Crystal  Space group  Case  Functional  Mean IS (vs. CaSnO3 or SnO2) [mm/s]
La2NiPt3Sn4  P-4m2  119Sn Mössbauer spectrum  r²SCAN  1.59
YSn3  Amm2  Sn-119 Moessbauer spectrometry  r²SCAN  2.40
Ba2Zn5Sn3  Ibam  Sn-119 Moessbauer spectrometry  r²SCAN  1.98
Ca2Pd3Sn5  Cmc2_1  Sn-119 Moessbauer spectrometry  r²SCAN  2.05
LaSn3S6  P2_1/m  Sn-119 Moessbauer spectrometry  r2SCAN+rVV10  2.43
La2IrSn2  C2/m  Sn-119 Moessbauer spectrometry  r²SCAN  1.86
Ba2MgGa4Sn3  P-4m2  Sn-119 Moessbauer spectrometry  r²SCAN  2.03
Pd12CuSn3  P4/mmm  Sn-119 Moessbauer spectrometry  r²SCAN  1.63
Ca2MgPd4Sn3  P-4m2  Sn-119 Moessbauer spectrometry  r²SCAN  1.76
SrIn2Sn6  Cmmm  Sn-119 Moessbauer spectrometry  r²SCAN  2.49
HfFe6Sn6  P6/mmm  119Sn Mössbauer spectrum  r²SCAN  1.73
Sr2YPd4Sn3  P-4m2  Sn-119 Moessbauer spectrometry  r²SCAN  1.76